Calculated properties

| crystal | space group | functional | net magnetization [μB per atom] |
|---|---|---|---|
| Mn2FeSn3 | Cmmm | DFT (PBEsol) | 0.96 |